First-principles data

low-density a-InGaZnO4 model with ρ = 4.75 g·cm⁻³, O atom (bonded to 2 In and 2 Zn; 3.46 Å from the defect) at interstitial H (charge +1; as a hydroxyl; nearest metals Zn at 2.4 Å, Ga at 2.5 Å, Ga at 2.6 Å, In at 2.8 Å and In at 3.0 Å)
functional: r2SCAN
remark: not checked against measurements; a learned potential made the glass; includes a lasting rearrangement of the glass; without the cell's charged background, about 0.2 eV higher per unit of positive charge; with the core hole its sign may differ
initial-state O 1s core-level binding energy shift relative to the O average in the defect-free film: 0.05 eV
initial-state O 1s core-level binding energy shift relative to the same atom in the defect-free structure: 0.49 eV